- H_i defect in amorphous In-Zn oxide, cation ratio In:Zn = 1:2, mean over O sites bonded to 1 In + 2 Zn: DFT-r2SCAN (remark: a learned potential made the glass; not checked against measurements) energy relative to the average O site, charge +1 -0.28 eV
- fragmentation of the vapor-phase THF complex BCl3(C4H8O) on electron capture into a BCl3⁻ ion and a THF molecule, thf: tetrahydrofuran: B2GP-PLYP-D3(BJ)//ωB97X-D3(BJ) (remark: not checked against measurements) thermochemical reaction threshold ΔE(0 K) 0.30 eV
- the gas-phase dissociative ionization e⁻ + BEt2Cl → BEt2⁺ + Cl + 2 e⁻: PBE0-D3(BJ)//ωB97X-D3(BJ) (remark: not checked against measurements) thermochemical reaction threshold ΔE(0 K) 11.21 eV
- V-substituted orthorhombic Pca2_1 ZrO2 (V on 12.5% of cation sites) compensated by vacancies on 3.12% of cation sites, stress-free, one quasi-random Zr27V4O64 cell, uniform polarization reversal with oxygen crossing the cation planes, through Pbcm: DFT (LDA) (remark: not checked against measurements) polarization switching barrier 112.4 meV per formula unit, reaction energy of polarization switching, E_final − E_initial, without dopant rearrangement 8.3 meV per formula unit, ½ΔP on switching, c-axis component 77.5 μC/cm²
- orthorhombic iridium monosilicide (IrSi) (Pnma, No. 62), chemical (antisite) disorder, long-range order parameter 0.76, where 1 is ordered and 0 random, atoms at rest, averaged over directions: LDA + Kubo-Greenwood on PBEsol geometries (remark: not checked against measurements; the true value may be far higher, owing to localization; part may come from the host's own distortion; the lattice partly rebuilt itself on relaxing; a cell changed shape, which a film might not allow) residual resistivity ρ_0 323 μΩ·cm
- ferroelectric Pca2_1 Hf0.5Zr0.5O2(111) film sandwiched between Ru(0001) electrodes under short-circuit conditions, 6 cation planes thick, ordered alloy, hcp Ru strained to fit the film, abrupt single-domain model, polarization counted from cubic fluorite, with Nb in place of all the outermost cations and 1/2 O added for each outermost cation at its top interface: LDA on r2SCAN+rVV10 geometries (remark: not checked against measurements) difference in average electron barrier height of the two interfaces (polarization up minus down) 0.09 eV, energy of the up-polarized state relative to the down-polarized state -0.67 J m-2
- wurtzite ZnO with Ca on 25% of the cation sites, (0001) film at -1% biaxial strain, one quasi-random Zn36Ca12O48 cell, single domain: DFT (LDA) (remark: not checked against measurements) elastic stiffness constant C11 180 GPa, elastic stiffness constant C12 121 GPa, elastic stiffness constant C13 111 GPa, elastic stiffness constant C33 159 GPa, elastic stiffness constant C44 31 GPa
- monoclinic HfO2 (P21/c), La on Hf's site, charge +2, spin 3/2, about C1 symmetry, nucleus: Hf with 7 O at 2.05 to 2.18 Å, 7.05 Å from the atom with the most spin: PBEsol on HSE06 geometries (remark: a lower, rearranged state exists; the isotropic part lacks core polarization) Hf-177 isotropic HFCC -6.39 MHz, axial hyperfine constant b of hafnium-177 with A∥ = a + 2b 0.14 MHz
- bare Rh(111), N atom (in C4H13NSi2; bonded to H and 2 Si, and to Rh of the surface) of reacted SiMe3(NHSiMe3) (split into C4H13NSi2 (on Rh) and 2 × CH3 (on Rh)), coverage 1.01 per nm²: r2SCAN ΔSCF on r2SCAN+rVV10 geometries (remark: its lab check passed, but had no case like this; other products may be lower) binding energy E_b of the nitrogen 1s level with respect to the Fermi energy after calibration to one experimental line 398.07 eV
- gallium monoarsenide (GaAs), O atom occupying an As lattice site, neutral, 1 unpaired electron, O relaxed off the site: DFT-HSE06 on-site force constant of O along the softest direction 3.0 eV/Å², on-site force constant of O along the intermediate principal axis 10.4 eV/Å², maximum principal value of the onsite force-constant tensor Φ_ii of the oxygen atom 10.4 eV/Å²
- reaction H2* + Cl* → HCl* + H* on Al-terminated θ-CuAl2(001) precovered with 9.6 Cl per nm², 1.46 nm² cell: rev-vdW-DF2 (remark: this method missed its lab check on clean surfaces' barriers; the layer has a lower arrangement that the search missed; the barrier may be too high, as the path starts above the reactants' lowest state; the surface itself rearranges; may include a further rebuilding of the surface) difference in gas-referenced transition-state energy between the covered and clean surfaces (covered − clean) 0.48 eV
- β-Si3N4(0001) with 6.0 × 10¹⁴ NH2/cm² and 6.0 × 10¹⁴ NH/cm², etch step (*N)SnF3 + H2O(g) → *NH + SnF3(OH)(g) (H2O breaking the last Sn-N back bond; once the site has reacted with 2 HF; Sn in place of the reacting Si atom; the site also has a dative bond to *NH; the site also has a dative bond to *NH2), 1.50 nm² cell: transition-state theory on HSE06-D3(BJ)//r2SCAN+rVV10 (remark: r2SCAN+rVV10 missed its lab check on barriers; the products lie above the transition state) log10 of the reaction rate per free site in s⁻¹ from the gas phase at 1 Torr and 25 °C -14.4, log10 of the reaction rate per free site in s⁻¹ from the gas phase at 1 Torr and 250 °C -7.4, log10 of the reaction rate per free site in s⁻¹ from the gas phase at 1 Torr and 600 °C -3.5, log₁₀ of the surface reaction rate constant k (s⁻¹) from the adsorbed state at 25 °C -12.1, log₁₀ of the surface reaction rate constant k (s⁻¹) from the adsorbed state at 250 °C -1.7, log₁₀ of the surface reaction rate constant k (s⁻¹) from the adsorbed state at 600 °C 3.8